Relaxed structures from a DFT study of Mn substituting for Si at the coincidence interface of C54 TiSi2(001) with Ta-terminated WC-type TaN(0001)

They can include metastable forms and reference structures, such as a clean host or a free molecule. Learned potentials proposed many of the starting structures, and made any amorphous part.

A periodic cell (MnN57Si83Ta76Ti42, net moment 0.5 μB), relaxed in r2SCAN with the first 59 atoms held:
259
Lattice="11.873 4.1324 0 2.3153 12.3972 0 0.4343 0.3208 24.1686" pbc="T T T"
Si 9.677 5.184 0.043
Si 1.862 6.778 0.019
Si 11.534 9.243 0.044
Si 6.886 9.517 0.03
Si 9.254 13.651 0
Si 4.654 2.365 0.056
Si 4.646 5.151 0.074
Si 6.914 6.719 0.055
Si 11.966 6.687 0.053
Ti 7.105 4.066 0.214
Ti 4.449 7.797 0.209
Si 2.211 9.549 0.192
Ti 6.93 12.13 0.25
Si 11.642 14.684 0.176
Ti 2.358 3.856 0.275
Ti 9.185 8.05 0.252
Ti 11.47 12.011 0.262
Ti 2.332 12.211 0.251
Si 2.337 1.17 0.476
Si 9.191 10.695 0.472
N 4.454 2.196 20.539
N 1.575 2.393 20.547
N 8.96 4.377 20.502
N 6.085 4.59 20.497
N 3.201 4.788 20.518
N 10.556 6.762 20.51
N 7.686 6.989 20.485
N 4.837 7.207 20.481
N 1.982 7.398 20.511
N 12.201 9.172 20.499
N 9.325 9.377 20.541
N 6.466 9.595 20.469
N 3.54 9.807 20.475
N 8.063 11.978 20.526
N 5.159 12.203 20.525
N 12.563 14.166 20.527
N 9.671 14.342 20.477
N 14.159 16.542 20.509
N 10.945 11.767 20.552
Ta 7.452 3.585 21.884
Ta 4.952 8.907 21.865
Ta 6.556 11.261 21.943
Ta 8.157 13.649 21.947
Ta 4.6 3.892 22.011
Ta 1.677 4.059 21.974
Ta 11.893 5.793 21.985
Ta 8.993 6.063 21.969
Ta 6.201 6.26 21.992
Ta 3.402 6.442 21.974
Ta 10.73 8.451 21.969
Ta 7.803 8.623 21.984
Ta 2.095 9.028 22.011
Ta 12.369 10.837 21.98
Ta 3.634 11.432 21.972
Ta 11.091 13.462 21.982
Ta 12.641 15.888 22.016
Ta 2.965 1.464 22.104
Ta 9.436 11.041 22.095
Si 5.025 10.939 24.163
Ti 3.357 5.916 2.217
Ti 8.183 5.924 2.21
Si 8.251 3.181 2.304
Si 0.973 4.547 2.297
Si 5.748 4.514 2.288
Si 10.539 4.501 2.315
Si 5.792 7.323 2.284
Si 10.566 7.301 2.267
Si 3.291 8.656 2.298
Ti 5.722 10.05 2.282
Si 12.856 11.473 2.322
Ti 8.132 14.195 2.311
Ti 1.025 1.82 2.399
Si 3.486 3.152 2.385
Si 8.054 8.697 2.358
Ti 10.51 10.028 2.391
Si 3.421 11.453 2.378
Si 8.098 11.473 2.422
Si 5.761 12.788 2.428
Si 10.433 12.796 2.407
Ti 12.866 14.19 2.37
Si 8.13 4.543 4.436
Ti 5.779 5.91 4.435
Ti 10.545 5.923 4.438
Si 3.424 7.286 4.422
Si 8.197 7.289 4.419
Si 5.705 8.641 4.418
Si 1.014 0.394 4.486
Ti 3.423 1.799 4.527
Si 1.071 3.215 4.507
Si 5.847 3.197 4.478
Si 3.363 4.547 4.455
Si 10.48 8.626 4.484
Ti 3.363 10.032 4.458
Ti 8.117 10.043 4.49
Ti 12.883 10.048 4.463
Si 5.764 11.411 4.477
Si 10.519 11.438 4.498
Si 8.084 12.827 4.511
Si 12.839 12.793 4.48
Ti 10.491 14.215 4.488
Si 12.896 15.579 4.487
Ti 6.94 7.965 6.535
Si 4.585 9.336 6.545
Ti 4.588 3.841 6.616
Ti 9.359 3.85 6.615
Si 2.236 5.217 6.629
Si 7.003 5.215 6.604
Si 11.76 5.276 6.588
Si 9.29 6.549 6.57
Si 4.53 6.553 6.562
Ti 2.197 7.952 6.58
Ti 11.693 7.985 6.635
Si 9.347 9.366 6.585
Si 2.162 10.702 6.599
Si 11.669 10.721 6.602
Si 6.92 10.764 6.584
Ti 4.564 12.121 6.582
Ti 9.32 12.139 6.618
Si 6.979 13.525 6.647
Si 11.717 13.5 6.592
Si 2.173 2.485 6.652
Si 6.942 2.466 6.655
Si 6.941 9.377 8.619
Si 4.608 10.662 8.646
Si 2.319 1.094 8.71
Si 4.623 5.253 8.747
Si 6.886 6.62 8.674
Ti 4.571 7.949 8.68
Ti 9.348 7.939 8.677
Si 2.289 9.316 8.726
Si 9.263 10.711 8.676
Ti 11.708 12.104 8.717
Ti 14.062 16.277 8.676
Si 4.584 2.453 8.802
Ti 7.009 3.853 8.85
Si 9.402 5.212 8.804
Si 2.128 6.583 8.752
Si 11.686 6.6 8.799
Si 11.68 9.406 8.779
Ti 6.954 12.12 8.786
Si 9.411 13.491 8.8
Si 11.696 14.825 8.751
Ti 2.184 3.854 8.865
Si 7.96 8.527 10.58
Si 3.481 11.359 10.594
Ti 1.182 1.746 10.814
Ti 3.314 5.724 10.846
Ti 7.977 5.97 10.808
Ti 10.192 9.865 10.821
Ti 5.869 10.097 10.818
Ti 13.005 14.263 10.824
Si 13.27 11.694 10.918
Ti 8.289 14.43 10.865
Si 3.457 3.074 11.006
Si 8.535 3.187 11.025
Si 10.829 4.577 11.029
Si 5.734 4.651 11.014
Si 10.368 7.132 11.036
Si 5.596 7.46 11.048
Mn 3.502 8.838 10.979
Si 10.664 12.459 10.991
Si 5.736 12.665 11.048
Si 12.562 8.942 11.072
Si 8.101 11.712 11.114
Ta 7.829 8.651 13.139
Ta 3.671 11.457 13.132
Ta 2.979 1.506 13.248
Ta 4.578 3.869 13.25
Ta 6.184 6.228 13.247
Ta 12.329 10.8 13.212
Ta 11.017 13.522 13.249
Ta 7.375 3.671 13.27
Ta 1.776 4.05 13.267
Ta 11.93 5.801 13.277
Ta 9.106 6.055 13.268
Ta 3.311 6.528 13.346
Ta 10.751 8.442 13.257
Ta 4.947 8.872 13.296
Ta 2.022 9.06 13.295
Ta 9.47 11.075 13.266
Ta 6.551 11.267 13.309
Ta 12.593 15.805 13.267
Ta 8.152 13.596 13.363
N 1.58 2.401 14.731
N 8.937 4.375 14.733
N 10.58 6.783 14.742
N 7.706 6.987 14.692
N 12.235 9.148 14.722
N 9.329 9.381 14.689
N 6.449 9.592 14.716
N 3.549 9.816 14.719
N 10.944 11.78 14.72
N 5.154 12.208 14.709
N 12.543 14.159 14.743
N 14.15 16.535 14.7
N 4.464 2.201 14.753
N 6.063 4.598 14.751
N 3.21 4.818 14.755
N 4.835 7.205 14.756
N 1.92 7.418 14.762
N 8.058 11.961 14.775
N 9.648 14.388 14.752
Ta 7.827 8.651 16.14
Ta 3.664 11.479 16.144
Ta 2.963 1.468 16.176
Ta 7.462 3.649 16.172
Ta 4.578 3.863 16.183
Ta 1.706 4.077 16.175
Ta 11.958 5.82 16.167
Ta 9.08 6.045 16.161
Ta 6.204 6.264 16.165
Ta 3.321 6.476 16.187
Ta 10.703 8.434 16.163
Ta 4.94 8.872 16.165
Ta 2.053 9.089 16.175
Ta 12.314 10.825 16.167
Ta 9.439 11.037 16.175
Ta 6.551 11.257 16.175
Ta 11.045 13.433 16.174
Ta 8.162 13.648 16.194
Ta 12.655 15.829 16.168
N 4.46 2.193 17.637
N 1.585 2.408 17.631
N 8.965 4.373 17.616
N 6.081 4.589 17.62
N 3.202 4.801 17.631
N 10.58 6.766 17.618
N 7.704 6.987 17.61
N 4.825 7.2 17.616
N 1.939 7.416 17.627
N 12.199 9.157 17.623
N 9.321 9.376 17.617
N 6.445 9.593 17.608
N 3.553 9.817 17.61
N 10.936 11.763 17.627
N 8.056 11.978 17.631
N 5.163 12.204 17.621
N 12.547 14.159 17.625
N 9.667 14.371 17.626
N 14.159 16.55 17.616
Ta 4.941 8.869 19.045
Ta 2.962 1.468 19.098
Ta 7.465 3.641 19.058
Ta 4.582 3.857 19.082
Ta 1.702 4.076 19.082
Ta 11.955 5.82 19.077
Ta 9.081 6.04 19.065
Ta 6.201 6.255 19.06
Ta 3.326 6.467 19.074
Ta 10.698 8.434 19.073
Ta 7.826 8.655 19.058
Ta 2.058 9.084 19.073
Ta 12.32 10.822 19.078
Ta 9.442 11.039 19.095
Ta 6.555 11.261 19.067
Ta 3.668 11.479 19.063
Ta 11.053 13.425 19.077
Ta 8.166 13.644 19.078
Ta 12.661 15.823 19.074

A periodic cell (MnN57Si83Ta76Ti42, net moment 3.6 μB), relaxed in r2SCAN with the first 59 atoms held:
259
Lattice="11.873 4.1324 0 2.3153 12.3972 0 0.4343 0.3208 24.1686" pbc="T T T"
Si 9.677 5.184 0.043
Si 1.862 6.778 0.019
Si 11.534 9.243 0.044
Si 6.886 9.517 0.03
Si 9.254 13.651 0
Si 4.654 2.365 0.056
Si 4.646 5.151 0.074
Si 6.914 6.719 0.055
Si 11.966 6.687 0.053
Ti 7.105 4.066 0.214
Ti 4.449 7.797 0.209
Si 2.211 9.549 0.192
Ti 6.93 12.13 0.25
Si 11.642 14.684 0.176
Ti 2.358 3.856 0.275
Ti 9.185 8.05 0.252
Ti 11.47 12.011 0.262
Ti 2.332 12.211 0.251
Si 2.337 1.17 0.476
Si 9.191 10.695 0.472
N 4.454 2.196 20.539
N 1.575 2.393 20.547
N 8.96 4.377 20.502
N 6.085 4.59 20.497
N 3.201 4.788 20.518
N 10.556 6.762 20.51
N 7.686 6.989 20.485
N 4.837 7.207 20.481
N 1.982 7.398 20.511
N 12.201 9.172 20.499
N 9.325 9.377 20.541
N 6.466 9.595 20.469
N 3.54 9.807 20.475
N 8.063 11.978 20.526
N 5.159 12.203 20.525
N 12.563 14.166 20.527
N 9.671 14.342 20.477
N 14.159 16.542 20.509
N 10.945 11.767 20.552
Ta 7.452 3.585 21.884
Ta 4.952 8.907 21.865
Ta 6.556 11.261 21.943
Ta 8.157 13.649 21.947
Ta 4.6 3.892 22.011
Ta 1.677 4.059 21.974
Ta 11.893 5.793 21.985
Ta 8.993 6.063 21.969
Ta 6.201 6.26 21.992
Ta 3.402 6.442 21.974
Ta 10.73 8.451 21.969
Ta 7.803 8.623 21.984
Ta 2.095 9.028 22.011
Ta 12.369 10.837 21.98
Ta 3.634 11.432 21.972
Ta 11.091 13.462 21.982
Ta 12.641 15.888 22.016
Ta 2.965 1.464 22.104
Ta 9.436 11.041 22.095
Si 5.025 10.939 24.163
Ti 3.355 5.929 2.219
Ti 8.182 5.939 2.209
Si 8.248 3.197 2.307
Si 5.749 4.532 2.29
Si 10.538 4.518 2.311
Si 0.969 4.561 2.293
Si 5.79 7.333 2.288
Si 10.563 7.317 2.273
Si 3.288 8.665 2.299
Ti 5.719 10.06 2.281
Si 12.855 11.485 2.324
Ti 8.129 14.21 2.309
Ti 1.024 1.834 2.396
Si 3.485 3.169 2.385
Si 8.05 8.708 2.357
Ti 10.51 10.04 2.392
Si 3.418 11.463 2.38
Si 8.096 11.482 2.421
Si 5.764 12.797 2.425
Si 10.433 12.809 2.404
Ti 12.864 14.201 2.37
Si 8.11 4.563 4.434
Ti 5.759 5.932 4.447
Ti 10.529 5.935 4.438
Si 3.41 7.304 4.434
Si 8.184 7.308 4.423
Si 5.692 8.656 4.423
Si 0.999 0.412 4.479
Ti 3.404 1.818 4.515
Si 1.056 3.233 4.506
Si 5.826 3.218 4.476
Si 3.342 4.565 4.46
Si 10.459 8.644 4.494
Ti 3.354 10.045 4.46
Ti 8.109 10.056 4.49
Ti 12.867 10.067 4.468
Si 5.752 11.422 4.47
Si 10.505 11.461 4.493
Si 8.072 12.845 4.501
Si 12.828 12.815 4.483
Ti 10.474 14.235 4.484
Si 12.874 15.596 4.479
Ti 6.93 7.991 6.541
Si 2.159 2.511 6.645
Si 6.927 2.505 6.641
Ti 4.574 3.88 6.621
Ti 9.342 3.879 6.608
Si 2.223 5.258 6.644
Si 6.988 5.251 6.613
Si 11.749 5.3 6.588
Si 4.508 6.588 6.599
Si 9.28 6.578 6.574
Ti 2.175 7.976 6.595
Ti 11.68 8.009 6.639
Si 4.577 9.352 6.561
Si 9.337 9.411 6.613
Si 2.149 10.749 6.575
Si 11.644 10.747 6.597
Si 6.908 10.774 6.569
Ti 4.555 12.15 6.567
Ti 9.296 12.16 6.606
Si 11.695 13.527 6.592
Si 6.96 13.564 6.614
Si 6.88 9.418 8.627
Si 4.554 10.729 8.629
Si 2.284 1.096 8.711
Si 6.862 6.639 8.68
Ti 9.308 7.966 8.681
Si 2.223 9.401 8.675
Ti 6.91 12.156 8.704
Ti 11.669 12.152 8.707
Ti 14.016 16.297 8.681
Si 4.557 2.477 8.782
Si 9.364 5.24 8.797
Si 4.612 5.278 8.776
Si 2.092 6.629 8.789
Si 11.655 6.625 8.805
Ti 4.532 7.992 8.769
Si 11.661 9.437 8.758
Si 9.186 10.797 8.758
Si 9.343 13.516 8.775
Si 11.669 14.863 8.751
Ti 2.171 3.88 8.857
Ti 6.99 3.881 8.852
Si 8.018 8.81 10.584
Si 3.502 11.547 10.59
Ti 1.189 1.791 10.821
Ti 8.001 6.047 10.807
Ti 10.341 9.97 10.835
Ti 5.684 10.05 10.807
Ti 13.056 14.317 10.805
Ti 3.276 5.749 10.862
Si 12.779 11.685 10.921
Si 10.229 12.575 10.908
Ti 8.198 14.395 10.86
Si 3.443 3.098 11.008
Si 10.767 4.643 11.031
Si 5.759 4.651 11.017
Si 10.351 7.201 11.029
Si 5.722 7.472 11.041
Si 12.565 8.789 11.047
Mn 8.031 11.41 11.021
Si 5.885 12.685 11.046
Si 10.775 15.395 11.037
Si 3.402 8.557 11.056
Ta 7.817 8.661 13.136
Ta 3.664 11.47 13.137
Ta 2.987 1.498 13.247
Ta 4.596 3.862 13.25
Ta 6.202 6.232 13.248
Ta 12.37 10.741 13.242
Ta 11.042 13.471 13.217
Ta 12.593 15.793 13.25
Ta 7.386 3.667 13.267
Ta 1.788 4.04 13.281
Ta 11.939 5.798 13.279
Ta 9.121 6.059 13.267
Ta 10.758 8.435 13.277
Ta 4.939 8.863 13.294
Ta 2.027 9.029 13.253
Ta 9.489 11.052 13.289
Ta 6.534 11.259 13.305
Ta 8.161 13.573 13.342
Ta 3.342 6.499 13.37
N 4.476 2.188 14.747
N 1.589 2.393 14.739
N 8.945 4.366 14.725
N 6.074 4.591 14.75
N 7.713 6.98 14.696
N 12.242 9.127 14.747
N 9.331 9.368 14.701
N 6.45 9.585 14.715
N 3.545 9.81 14.708
N 10.959 11.766 14.723
N 5.158 12.204 14.713
N 12.551 14.142 14.721
N 9.67 14.369 14.731
N 14.15 16.529 14.695
N 3.225 4.805 14.765
N 10.587 6.776 14.752
N 4.85 7.197 14.763
N 1.935 7.405 14.764
N 8.062 11.951 14.769
Ta 7.83 8.645 16.141
Ta 3.667 11.472 16.143
Ta 2.97 1.46 16.176
Ta 7.47 3.638 16.165
Ta 4.589 3.853 16.183
Ta 1.714 4.066 16.184
Ta 11.963 5.811 16.17
Ta 9.084 6.036 16.162
Ta 6.213 6.257 16.168
Ta 3.33 6.468 16.194
Ta 10.707 8.424 16.173
Ta 4.944 8.867 16.163
Ta 2.059 9.08 16.167
Ta 12.322 10.816 16.177
Ta 9.444 11.031 16.177
Ta 6.554 11.252 16.173
Ta 11.054 13.422 16.163
Ta 8.171 13.64 16.186
Ta 12.659 15.819 16.158
N 4.466 2.187 17.635
N 1.589 2.401 17.634
N 8.969 4.366 17.612
N 6.088 4.583 17.619
N 3.209 4.795 17.635
N 10.583 6.759 17.622
N 7.708 6.983 17.611
N 4.83 7.196 17.617
N 1.945 7.412 17.628
N 12.204 9.15 17.628
N 9.324 9.371 17.62
N 6.448 9.588 17.608
N 3.555 9.811 17.606
N 10.94 11.759 17.627
N 8.059 11.974 17.629
N 5.166 12.199 17.62
N 12.551 14.153 17.618
N 9.673 14.365 17.62
N 14.161 16.543 17.613
Ta 4.943 8.867 19.044
Ta 2.965 1.464 19.099
Ta 7.469 3.638 19.056
Ta 4.585 3.853 19.082
Ta 1.705 4.072 19.085
Ta 11.957 5.816 19.078
Ta 9.083 6.036 19.065
Ta 6.204 6.252 19.06
Ta 3.329 6.464 19.075
Ta 10.7 8.431 19.076
Ta 7.827 8.653 19.059
Ta 2.06 9.081 19.071
Ta 12.322 10.819 19.08
Ta 9.444 11.037 19.096
Ta 6.557 11.259 19.067
Ta 3.669 11.476 19.062
Ta 11.056 13.423 19.074
Ta 8.169 13.641 19.075
Ta 12.663 15.819 19.071

A periodic cell (MnN57Si83Ta76Ti42, net moment 3.5 μB), relaxed in r2SCAN with the first 59 atoms held:
259
Lattice="11.873 4.1324 0 2.3153 12.3972 0 0.4343 0.3208 24.1686" pbc="T T T"
Si 9.677 5.184 0.043
Si 1.862 6.778 0.019
Si 11.534 9.243 0.044
Si 6.886 9.517 0.03
Si 9.254 13.651 0
Si 4.654 2.365 0.056
Si 4.646 5.151 0.074
Si 6.914 6.719 0.055
Si 11.966 6.687 0.053
Ti 7.105 4.066 0.214
Ti 4.449 7.797 0.209
Si 2.211 9.549 0.192
Ti 6.93 12.13 0.25
Si 11.642 14.684 0.176
Ti 2.358 3.856 0.275
Ti 9.185 8.05 0.252
Ti 11.47 12.011 0.262
Ti 2.332 12.211 0.251
Si 2.337 1.17 0.476
Si 9.191 10.695 0.472
N 4.454 2.196 20.539
N 1.575 2.393 20.547
N 8.96 4.377 20.502
N 6.085 4.59 20.497
N 3.201 4.788 20.518
N 10.556 6.762 20.51
N 7.686 6.989 20.485
N 4.837 7.207 20.481
N 1.982 7.398 20.511
N 12.201 9.172 20.499
N 9.325 9.377 20.541
N 6.466 9.595 20.469
N 3.54 9.807 20.475
N 8.063 11.978 20.526
N 5.159 12.203 20.525
N 12.563 14.166 20.527
N 9.671 14.342 20.477
N 14.159 16.542 20.509
N 10.945 11.767 20.552
Ta 7.452 3.585 21.884
Ta 4.952 8.907 21.865
Ta 6.556 11.261 21.943
Ta 8.157 13.649 21.947
Ta 4.6 3.892 22.011
Ta 1.677 4.059 21.974
Ta 11.893 5.793 21.985
Ta 8.993 6.063 21.969
Ta 6.201 6.26 21.992
Ta 3.402 6.442 21.974
Ta 10.73 8.451 21.969
Ta 7.803 8.623 21.984
Ta 2.095 9.028 22.011
Ta 12.369 10.837 21.98
Ta 3.634 11.432 21.972
Ta 11.091 13.462 21.982
Ta 12.641 15.888 22.016
Ta 2.965 1.464 22.104
Ta 9.436 11.041 22.095
Si 5.025 10.939 24.163
Ti 3.329 5.903 2.215
Ti 8.155 5.909 2.201
Si 8.219 3.164 2.296
Si 0.944 4.525 2.292
Si 5.722 4.504 2.274
Si 10.511 4.486 2.307
Si 5.768 7.311 2.287
Si 10.541 7.277 2.272
Si 3.26 8.641 2.294
Ti 5.688 10.032 2.284
Si 12.83 11.45 2.321
Ti 8.096 14.177 2.303
Ti 0.999 1.794 2.401
Si 3.451 3.13 2.387
Si 8.022 8.677 2.352
Ti 10.484 9.999 2.389
Si 3.388 11.433 2.396
Si 8.066 11.442 2.42
Si 5.73 12.759 2.425
Si 10.397 12.771 2.379
Ti 12.833 14.168 2.366
Si 3.297 4.527 4.448
Si 8.06 4.521 4.407
Ti 5.697 5.902 4.424
Ti 10.483 5.895 4.443
Si 3.344 7.272 4.428
Si 8.128 7.271 4.404
Si 5.614 8.625 4.425
Ti 10.421 14.19 4.45
Si 0.948 0.362 4.499
Ti 3.351 1.772 4.519
Si 1.004 3.195 4.505
Si 5.758 3.187 4.451
Si 10.418 8.6 4.488
Ti 3.291 10.006 4.472
Ti 8.05 10.019 4.489
Ti 12.813 10.025 4.464
Si 5.684 11.392 4.484
Si 10.455 11.416 4.474
Si 8.011 12.809 4.488
Si 12.769 12.767 4.466
Si 12.83 15.559 4.481
Si 6.907 5.217 6.549
Ti 6.86 7.949 6.514
Si 2.089 2.427 6.636
Si 6.857 2.451 6.559
Ti 4.508 3.804 6.62
Ti 9.253 3.812 6.599
Si 2.154 5.161 6.598
Si 11.665 5.222 6.624
Si 9.216 6.526 6.553
Si 4.436 6.554 6.58
Ti 2.095 7.922 6.588
Ti 11.608 7.926 6.649
Si 4.503 9.341 6.61
Si 9.265 9.335 6.591
Si 6.827 10.728 6.571
Si 11.567 10.682 6.591
Ti 4.476 12.079 6.615
Ti 9.219 12.083 6.566
Si 6.88 13.463 6.643
Si 11.604 13.468 6.565
Si 13.928 14.801 6.59
Si 6.745 6.598 8.615
Si 6.74 9.366 8.584
Si 9.177 13.469 8.598
Si 2.202 1.064 8.717
Ti 6.872 3.886 8.71
Si 9.217 5.2 8.72
Si 2.06 6.512 8.688
Ti 9.228 7.907 8.674
Si 2.117 9.326 8.723
Si 9.109 10.7 8.686
Ti 11.527 12.089 8.7
Si 11.484 14.795 8.738
Ti 13.887 16.194 8.7
Si 4.611 2.376 8.82
Ti 2.118 3.794 8.818
Si 4.521 5.227 8.754
Si 11.619 6.502 8.813
Ti 4.42 7.953 8.776
Si 11.561 9.351 8.762
Si 4.342 10.675 8.763
Ti 6.772 12.046 8.796
Si 7.798 8.604 10.527
Si 12.765 11.271 10.688
Mn 10.555 5.333 10.75
Ti 3.074 5.499 10.847
Ti 7.797 5.991 10.772
Ti 10.177 9.924 10.804
Ti 5.708 9.962 10.834
Ti 12.669 14 10.809
Ti 8.84 14.581 10.8
Ti 1.283 2.014 10.862
Si 8.811 3.649 11.029
Si 5.61 4.633 10.989
Si 3.745 2.817 11.056
Si 5.447 7.328 11.074
Si 3.237 8.399 11.077
Si 12.416 8.748 11.085
Si 8.042 11.795 11.101
Si 2.595 11.865 11.11
Si 5.131 12.368 11.095
Si 10.549 12.379 11.106
Si 9.787 7.499 11.198
Ta 7.855 8.64 13.112
Ta 12.343 10.82 13.19
Ta 12.7 15.832 13.239
Ta 2.983 1.498 13.284
Ta 7.437 3.671 13.268
Ta 4.585 3.86 13.277
Ta 1.77 4.074 13.297
Ta 11.966 5.795 13.29
Ta 9.123 6.001 13.258
Ta 6.208 6.223 13.27
Ta 3.351 6.511 13.317
Ta 10.778 8.461 13.293
Ta 4.956 8.855 13.294
Ta 2.072 9.1 13.269
Ta 9.464 11.081 13.277
Ta 6.556 11.264 13.282
Ta 3.753 11.473 13.288
Ta 11.063 13.522 13.289
Ta 8.171 13.629 13.284
N 1.609 2.408 14.75
N 8.98 4.364 14.727
N 6.092 4.594 14.748
N 10.605 6.776 14.739
N 7.726 6.984 14.686
N 1.95 7.431 14.731
N 12.253 9.165 14.737
N 9.345 9.381 14.692
N 6.471 9.588 14.701
N 3.578 9.82 14.748
N 10.962 11.786 14.717
N 8.072 11.98 14.747
N 12.57 14.174 14.739
N 9.66 14.388 14.741
N 14.189 16.545 14.742
N 4.484 2.202 14.753
N 3.232 4.822 14.76
N 4.856 7.202 14.755
N 5.197 12.216 14.755
Ta 7.843 8.65 16.135
Ta 2.986 1.474 16.193
Ta 7.481 3.646 16.168
Ta 4.599 3.866 16.187
Ta 1.725 4.083 16.186
Ta 11.978 5.824 16.18
Ta 9.1 6.043 16.159
Ta 6.223 6.262 16.168
Ta 3.338 6.48 16.182
Ta 10.718 8.437 16.171
Ta 4.963 8.87 16.167
Ta 2.072 9.089 16.173
Ta 12.332 10.832 16.164
Ta 9.455 11.042 16.172
Ta 6.576 11.257 16.172
Ta 3.689 11.479 16.182
Ta 11.062 13.437 16.174
Ta 8.18 13.651 16.18
Ta 12.678 15.83 16.17
N 4.477 2.194 17.639
N 1.598 2.412 17.64
N 8.978 4.373 17.614
N 6.096 4.589 17.621
N 3.215 4.806 17.633
N 10.591 6.768 17.621
N 7.718 6.988 17.607
N 4.837 7.2 17.615
N 1.951 7.419 17.623
N 12.21 9.162 17.625
N 9.331 9.378 17.616
N 6.46 9.592 17.607
N 3.566 9.812 17.618
N 10.947 11.765 17.625
N 8.069 11.98 17.626
N 5.183 12.206 17.633
N 12.56 14.16 17.624
N 9.678 14.372 17.623
N 14.171 16.552 17.627
Ta 4.949 8.869 19.047
Ta 2.971 1.469 19.104
Ta 7.472 3.642 19.057
Ta 4.589 3.858 19.083
Ta 1.708 4.078 19.085
Ta 11.961 5.822 19.083
Ta 9.087 6.04 19.065
Ta 6.208 6.255 19.06
Ta 3.332 6.468 19.073
Ta 10.704 8.436 19.075
Ta 7.833 8.655 19.058
Ta 2.064 9.084 19.074
Ta 12.326 10.824 19.078
Ta 9.449 11.04 19.094
Ta 6.564 11.261 19.069
Ta 3.675 11.479 19.073
Ta 11.059 13.426 19.077
Ta 8.174 13.644 19.075
Ta 12.667 15.823 19.076
